{"compound": "the gas-phase reaction CuCl → Cu + Cl", "method": "ωB97M-V//PBE0-D3(BJ) in PySCF", "reaction enthalpy at 298 K [kJ/mol]": 370.5}
{"compound": "mono-H-terminated Si(100)-(2×1) (one H bonded to each dimer atom)", "system": "etch step (*Si)2SiF2 + HF(g) + HF(g) → (*Si)SiF3 + *SiH + HF(g) (HF breaking the Si-Si back bond, with a second HF as the proton's relay; once the site has reacted with 1 HF), surface area of 1.18 nm² per cell", "method": "HSE06-D3(BJ)//r2SCAN+rVV10", "remark": "not checked against measurements; other bonds change too", "reaction energy (from the separated reactants to the separated products) [eV]": -1.06, "reaction energy (from the separated reactants to the adsorbed products, before desorption) [eV]": -1.28, "desorption energy of the gaseous product [eV]": 0.22}
{"compound": "the reaction HCN* → CN* + H* on Si/Ti-terminated C54-TiSi2(131) (axes a < b < c)", "method": "harmonic transition-state theory on r2SCAN+rVV10//rev-vdW-DF2", "remark": "the same calculation in rev-vdW-DF2 missed its lab check on barriers; the surface itself rearranges", "log10 of the forward rate constant in s⁻¹ (200 °C)": 6.8, "log10 of the forward rate constant in s⁻¹ (300 °C)": 8.0, "log10 of the forward rate constant in s⁻¹ (400 °C)": 8.9}
{"compound": "amorphous In-Al-Zn-O (In:Al:Zn = 1:1:1)", "method": "r²SCAN", "remark": "a learned potential made the glass; not checked against measurements", "share of O atoms with coordination number 2 [%]": 1, "share of O atoms with coordination number 3 [%]": 57, "share of O atoms with coordination number 4 [%]": 42, "share of O atoms with coordination number 5 [%]": 1}
{"compound": "wurtzite AlN with Zn on 8.33% of the cation sites and V on 4.17% of the cation sites", "system": "stress-free, one quasi-random Al42Zn4V2N48 cell", "method": "r²SCAN", "remark": "the same calculation in r2SCAN+rVV10 missed its lab check", "optical permittivity perpendicular to c": 4.65, "optical permittivity along c": 4.86}
{"compound": "beta-Si3N4", "system": "nitrogen self-interstitial (N_{i}), spin-polarized, total moment 1 μB at charge state -2 and 0 μB at charge state -3, not the lowest-energy structure but a metastable one at charge state -2", "method": "r²SCAN", "remark": "one charge is never the lowest (negative U); an unsure charge correction", "mass-weighted displacement ΔQ between the charge states (-2/-3) [amu^½ Å]": 1.37, "largest displacement of an atom between the charge states (-2/-3) [Å]": 0.11}
{"compound": "Si replacing Sc at the coincidence interface between Al3Sc(111) and Ru(0001)", "system": "solute coverage 1 atom per 0.87 nm², 3:13 coincidence cell, 16.1° rotation, Ru strained 2.7% and 2.7%", "method": "r²SCAN", "remark": "this method missed its lab check; an idealized interface, with no sites tried inside the Ru; the conductor would break within itself first", "Rice-Wang change in the work of separation per solute atom (negative if embrittling) (solute on the Al3Sc fracture surface) [eV]": 0.93, "change in the work of separation per area (solute on the Al3Sc fracture surface) [J/m²]": 0.17}
{"compound": "polar orthorhombic (Pca21) HfO2 with Pb on 9.38% of the cation sites and compensating vacancies on 4.69% of the O sites", "system": "zero stress, one Hf29Pb3O61 special quasirandom structure (SQS)", "method": "HSE06 on r2SCAN+rVV10 geometries", "remark": "not checked against measurements", "calculated band gap (counting any defect levels) [eV]": 4.07}